Computed values

| Formula | Space group | System | Method | Remark | Result | experimental value |
|---|---|---|---|---|---|---|
| alpha-Ga2O3 | R-3c | - | r²SCAN+U | - | E$_{form}$ -2.16 eV/atom | Ga2O3 (C2/m): formation enthalpy = -1083.5 kJ/mol, or -2.2459 eV/atom (298 K) |
| MoScO$_{4}$ | Pbcn, no. 60 | - | HSE06 hybrid DFT | without scattering by spins, k-mesh untested | lattice contribution to the a-axis thermal conductivity at 300 K (HSE06 + BTE) 6.50 W/m·K; b-axis lattice thermal conductivity at 300 K (HSE06, phonon BTE) 7.15 W/m·K; κ$_{L}$,c (300 K, BTE, HSE06) 6.93 W/m·K; mean phonon thermal conductivity κ$_{ph}$ at 300 K for isotopically pure material (Boltzmann transport, HSE06) 6.94 W/m·K; lattice thermal conductivity (LTC) along the highest-LTC direction, HSE06-BTE, 300 K 7.15 W/m·K | - |
| Ni$_{6}$H | P$\bar{3}$m1, no. 164 | - | r2SCAN meta-GGA | - | net magnetic moment μ 0.55 μB per atom | - |
| LiInTe2 | I-42d | - | r²SCAN+rVV10 | - | lattice thermal conductivity κ$_{a}$ at 300 K from r2SCAN BTE calculations 3.96 W/m·K; component of the lattice thermal conductivity tensor along b at 300 K (DFT-r2SCAN, BTE) 3.96 W/m·K; lattice contribution to the c-axis thermal conductivity at 300 K from Boltzmann transport theory at the r2SCAN level 5.28 W/m·K; phonon mean free path at 50% cumulative lattice thermal conductivity at 300 K (BTE, r2SCAN) 110.8 nm; directionally averaged lattice thermal conductivity κ$_{l}$ at 300 K for a monoisotopic composition (Peierls–Boltzmann equation, r2SCAN) 4.47 W/m·K; τ$_{4ph}$⁻¹/τ$_{tot}$⁻¹ for heat-carrying modes (r2SCAN-BTE, T = 300 K) 24.3 % | - |
| Zr$_{2}$B$_{3}$ | Cmcm, no. 63 | - | anisotropic Eliashberg theory in r²SCAN | - | anisotropic Eliashberg Tc with the r2SCAN functional (incl. SOC correction, if any) 0.2 K | - |
| gamma-Ca2SiO4 | Pnma | - | evGW0 from r²SCAN | - | minimum vertical QP gap in eigenvalue-only self-consistent GW with fixed W (evGW0) 7.74 eV | - |
| Mn$_{2}$RbTe$_{4}$ | P2/m, no. 10 | - | r2SCAN meta-GGA | - | D$_{calc}$ 4.80 g/cm^3; energy relative to competing phases 79 meV atom⁻¹; atomisation energy per atom 2.94 eV/atom; electronic density of states at the Fermi level N(E$_{F}$) 0.61 per eV per atom | - |
| alpha-SmB3O6 | - | - | HSE06 hybrid DFT | 4f levels left out | calculated smallest valence-to-conduction band separation at the same k-point 7.55 eV; calculated E$_{gap}$ with SO coupling 7.43 eV | - |
| AlAg$_{2}$BSe$_{4}$ | I$\bar{4}$, no. 82 | - | MPB, on r²SCAN+rVV10 with the gap of HSE06 | - | smallest centre-to-centre separation of a waveguide pair at λ = 1550 nm 1488 nm | - |
| CuGe$_{2}$As$_{3}$ | Cc, no. 9 | (13$\bar{3}$) face | DFT (PBEsol) | - | E$_{surf}$ 0.71 J m-2 | - |
| OsZrSi | Pnma, no. 62 | - | r2SCAN meta-GGA | - | transport spin polarization (negative if minority spins dominate) 0.00 %; lowest plasma frequency ω$_{p}$ along any direction 0.79 eV; ħω_p (largest principal component) 1.16 eV; ρλ product 143.9 10⁻¹⁶ Ω m²; ρ × λ (best axis) 131.7 10⁻¹⁶ Ω m²; (ρλ)_max (worst axis) 155.2 10⁻¹⁶ Ω m² | - |
| SnZnCuAgTe$_{4}$ | I$\bar{4}$, no. 82 | - | Boltzmann equation in r²SCAN+rVV10 | - | relative coherence contribution to the lattice thermal conductivity at 300 K (BTE, r2SCAN) 2.00 %; mean relative phonon linewidth at 300 K (dispersion-corrected r2SCAN) 2.0 % | - |
| ZnMgO$_{2}$ | Pna2$_{1}$, no. 33 | wavelength: 193 | HSE06 with independent particles, at long wavelengths | - | independent-particle refractive index n(λ → ∞) from the HSE06 band structure 1.73; static birefringence Δn (HSE06, IPA) 0.010 | - |
| Zn$_{4}$Zr$_{5}$Hf | P4/mmm, no. 123 | - | r2SCAN meta-GGA | - | E$_{form}$ -0.24 eV/atom | - |
| SrWN3 | C2/m | temperature: 300, grain: 20 | Boltzmann equation in r²SCAN | - | BTE-calculated mean phonon thermal conductivity κ$_{ph}$ at 300 K using the r²SCAN functional 7.93 W/m·K; worst-direction phonon thermal conductivity k$_{ph}$ at 300 K (Boltzmann transport, r2SCAN) 5.16 W/m·K; max/min LTC anisotropy at 300 K (DFT-r2SCAN + BTE) 2.15; mean phonon Γ/ω at 300 K (r2SCAN BTE) 1.78 %; relative coherence contribution to the lattice thermal conductivity at 300 K (BTE, r2SCAN) 2.33 %; average lattice thermal conductivity at 300 K for a grain size of 20 nm (r2SCAN) 3.18 W/m·K | - |
| ZnCu$_{2}$SiSe$_{4}$ | I$\bar{4}$2m, no. 121 | - | r2SCAN meta-GGA | - | lattice thermal conductivity along the most conductive direction at 300 K (BTE, r2SCAN) 5.85 W/m·K | - |
| Hg$_{3}$AgLu$_{4}$ | I4/mmm, no. 139 | - | r²SCAN+rVV10 | - | E$_{form}$ -0.50 eV/atom | - |
| Ag5GaSn | C2/c | - | r2SCAN meta-GGA | - | modulus of elasticity in shear 25 GPa; modulus of elasticity in tension 68 GPa | - |
| Mn8Ge | Fmmm | - | r²SCAN+rVV10 | the magnetic order is undecided | net magnetic moment μ 0.65 μB per atom | - |
| Hf3AlC | Cmcm | - | r2SCAN meta-GGA | - | ξ$_{clean}$ (r²SCAN) 2726 nm; defect-free London length λ$_{L}$ with the r2SCAN functional 55 nm; λ⟨ω²⟩ (r2SCAN) 310 meV²; logarithmic moment ω$_{log}$ of the Eliashberg spectral function at the r2SCAN level 18.0 meV | - |
| Mg$_{5}$Te$_{4}$S | I$\bar{4}$m2, no. 119 | - | derived from AMSET without the carriers' screening of phonons (r²SCAN's bands fitted to HSE06's, with spin-orbit coupling), and from the phonons' Boltzmann equation (r²SCAN+rVV10) | - | ZT_max (n-type, T = 600 K, κ$_{ph}$ scaled from 300 K) 0.041 | - |
| Li$_{8}$As$_{2}$Te | Immm, no. 71 | - | r2SCAN meta-GGA | - | net magnetic moment μ 0.00 μB per atom | - |
| Li2BeSiS4 | I-4 | - | DD-r²SCANH | - | DD-r2SCANH minimum direct gap minus fundamental gap 0.00 eV | - |
| W$_{7}$Zr | P4/mmm, no. 123 | - | r²SCAN, from the optical spectrum | - | free-carrier plasma energy 6.17 eV | - |